Computed values

crystal; case; method; remark; BE(Pd 3d5/2) relative to the Fermi edge with single-line experimental calibration [eV]; XPS chemical shift of Pd 3d5/2 from the substrate component [eV]; initial-state part of BE(Pd 3d5/2) − BE(substrate Pd 3d5/2) [eV]; final-state component of the Pd 3d5/2 CLS (referenced to the substrate line) [eV]
adsorbate-free Pd(111); "surface Pd atom (bonded to H and 9 Pd, and to Si of the adsorbate; 0.1 Å above the adsorbate-free surface's top heavy atom) beside reacted SiH2I2 (split into SiH (on Pd), H (on Pd) and 2 × I (on Pd)), surface coverage 0.95 nm⁻²"; r2SCAN ΔSCF on r2SCAN+rVV10 geometries; "its lab check passed, but had no case like this; other products may be lower"; 336.07; 0.99; 0.41; 0.58